Interstitial C (C_{i}) diffusion in zircon-type HfSiO4 (path: the lowest for long-range travel along one line, charge -2) was studied in hybrid DFT (HSE06) (remark: a rival form or path lies close; not checked against measurements), where its migration volume ΔV_m = ∂E_m/∂P equals -8.0 Å3, its rate of change of the diffusion barrier with equibiaxial tensile strain in the (001) plane equals 268 meV/%, its minimum strain derivative of the migration barrier over orientations, uniaxial stress along [100] (tensile strain positive) equals 62 meV/% and its upper limit over orientations of the slope of hopping barrier versus tensile strain, uniaxial loading along [100] equals 193 meV/%.
Au-site Ti at the (111) ISF in Au [No. 225] was studied in PBEsol on r2SCAN geometries (remark: not checked against measurements), where its segregation energy at the site closest to the fault plane (negative = bound) equals 0.075 eV and its E_seg at the most stable site near the fault, negative for binding equals 0.004 eV.
H3O⁺-assisted In–As bond oxidation by H2O2 in aqueous solution for the In(OH)2(H2O)-AsH2 cluster model of InAs (microsolvated by 3 additional waters, 1 M etchant with its components preassociated, oxidation via a stepwise route) was studied in ωB97M-V/SMD//B3LYP-D4 (remark: this method missed its lab check; B3LYP-D4 and ωB97M-V disagree, so the saddle may be misplaced; probably too high, as this functional overestimates saddles with a long O-O bond; the metal has fewer neighbors than in many solids, so may react far more easily than its film; the metal may hold too few waters; ωB97M-V's barriers on metals are below measured ones), where its gas-phase electronic component of the free-energy barrier at 25 °C equals 219.5 kJ mol⁻¹, its implicit solvation contribution to the free energy barrier at 25 °C equals -68.7 kJ mol⁻¹, its ZPE contribution to ΔG‡ at 25 °C equals -16.4 kJ mol⁻¹, its thermal enthalpy correction to ΔG‡ (excluding ZPE) at 25 °C equals 4.5 kJ mol⁻¹ and its contribution of the entropy of activation to ΔG‡ at 25 °C (−TΔS‡) equals -11.4 kJ mol⁻¹.
Within DFT (r2SCAN), an O atom (bonded to 2 In and 2 Zn; 3.70 Å from the defect) at interstitial H (charge +1; as a hydroxyl; nearest metals Zn at 2.4 Å, Ga at 2.5 Å, In at 2.7 Å, Zn at 2.8 Å and Ga at 3.1 Å) in amorphous multicomponent oxide with In, Ga and Zn cations in a mole ratio of 2:1:1 (remark: such values missed their lab check; a learned potential made the glass; the sign means little, as η is near 1) is found to have a ¹⁷O quadrupole coupling constant (C_Q) of 2.64 MHz and a η (EFG) of 1.
Ta-doped Ti(0001) (one substitutional dopant, site 4.5 Å below the surface) was studied in rev-vdW-DF2 (remark: magnetic, but relaxed without spin), where its Ta height above the topmost atoms of the clean surface equals -4.49 Å, its off-site displacement of Ta equals 0.03 Å, its Ta–Ti NN distance equals 2.88 Å, its QTAIM charge of Ta equals -1.79 e and its maximum host-atom displacement equals 0.06 Å.
Within ωB97M-V//ωB97X-D3(BJ), PtCl2(CO)2 + SiH2Cl2 → PtHCl(CO)2 + SiHCl3 (gas-phase ligand exchange) is found to have an Eckart κ(T) for the highest transition state at T = 100 °C of 1, an Eckart κ(T) for the highest transition state at T = 200 °C of 1, an Eckart κ(T) for the highest transition state at T = 300 °C of 1 and an Eckart κ(T) for the highest transition state at T = 400 °C of 1.
the gas-phase dissociative ionization e⁻ + Mo(iPr)Cl5 → MoCl5⁺ + iPr + 2 e⁻ was studied in PBE0-D3(BJ)//ωB97X-D3(BJ) (remark: not checked against measurements), where its minimum energy thermochemically required for the reaction at 0 K equals 9.59 eV.
the process IrI(CO)3(g) + e⁻ → Ir(CO)3(g) + I⁺(g) + 2e⁻ was studied in B2GP-PLYP-D3(BJ)//ωB97X-D3(BJ) (remark: not checked against measurements; includes a large, rough spin-orbit shift), where its minimum energy thermochemically required for the reaction at 0 K equals 13.36 eV.
Within harmonic transition-state theory on r2SCAN+rVV10//rev-vdW-DF2, the elementary step RuF5* + Si* → RuF4* + SiF* on Ru(0001) (remark: the same calculation in rev-vdW-DF2 missed its lab check on barriers) is found to have a log10 of the forward rate constant in s⁻¹ at 200 °C, per site at unit coverages of 6.1, a log10 of the forward rate constant in s⁻¹ at 300 °C, per site at unit coverages of 7.3, a log10 of the forward rate constant in s⁻¹ at 400 °C, per site at unit coverages of 8.2 and a log10 of the reverse reaction rate per site in s⁻¹ at unit coverages and 300 °C of -7.7.
Pt on Si's site next to interstitial F in diamond cubic Si [Fd-3m] (charge 0, spin 1/2, about Cs symmetry, nucleus: Si with 1 F at 1.85 Å, 1 Pt at 2.25 Å and 2 Si at 2.34 Å, 2.25 Å from the atom with the most spin) was studied in DD-PBE0 on HSE06 geometries (remark: sensitive to the k-mesh; the isotropic part lacks core polarization), where its isotropic HFCC of ²⁹Si equals 16.9 MHz and its axial spin-dipolar term b of the ²⁹Si A-tensor (A∥ = a_iso + 2b) equals -1.00 MHz.
Within r2SCAN + T-matrix and Boltzmann transport, Pt replacing C (Pt_{C}) in 3C-SiC (q = +2, n_def = 1 × 10²⁰ cm⁻³, no scattering by free carriers) (remark: this method missed its lab check on dopants that give free carriers; the defect's scattering is probably a little low) is found to have a lattice contribution to the thermal conductivity at 200 K of 195 W m⁻¹ K⁻¹, a lattice contribution to the thermal conductivity at 400 K of 142 W m⁻¹ K⁻¹ and a lattice contribution to the thermal conductivity at 600 K of 110 W m⁻¹ K⁻¹.
The reaction F* + RuO4 → RuO4F* (bound by one of its O in the place of that F) on fluorine-functionalized amorphous SiO2 at a coverage of 4.1 F/nm² (simulation cell cross-section 1.45 nm²) was studied in optB88-vdW//r2SCAN+rVV10 (remark: not checked against measurements; one patch of a glass that a learned potential made; the product is barely a minimum; the slab has a lower form), where its adsorbed-product state energy with respect to the isolated reactants equals 0.92 eV.
A surface Co atom (bonded to 9 Co, and to 2 F of the adsorbate; 0.1 Å above the adsorbate-free surface's top heavy atom) beside reacted ClF3 (split into Cl (on Co) and 3 × F (on Co)) on bare Co(0001) slab (coverage = 1.19/nm2) was studied in RPBE ΔSCF on r2SCAN+rVV10 geometries (remark: its lab check passed, but had no case like this; other products may be lower; about the mean of a spin-split line), where its cobalt 2p3/2 core-electron binding energy shift (ΔCEBE) from the same level in the substrate equals -0.14 eV.
VSi2 [P6222] (0.2 at.% excess V) was studied in RPBE + dilute-defect thermodynamics (remark: the same calculation in r2SCAN missed its lab check on diffusion in compounds; a lower path may exist), where its effective E_a of diffusion by the V vacancy mechanism at 300 °C, basal plane, sum of formation and migration energies equals 7.70 eV, its total effective activation energy Q for diffusion perpendicular to the c axis by the Si antisite/vacancy defect pair at 300 °C, sum of formation and migration terms equals 12.24 eV and its basal-plane apparent activation energy for diffusion by the V interstitial mechanism at 300 °C, formation plus migration equals 5.33 eV.
Within hybrid DFT (HSE06), Ni atom adsorbed on the surface of a freestanding 1T-SnS2 monolayer (remark: not checked against measurements) is found to have a binding energy of the free neutral atom to the sheet (positive if bound) of 3.04 eV.
Within B2GP-PLYP-D3(BJ)//ωB97X-D3(BJ), the gas-phase dissociation AlF3(py) → AlF3 + pyridine (py: pyridine) (remark: not checked against measurements) is found to have a 0 K bond dissociation energy of 1.86 eV.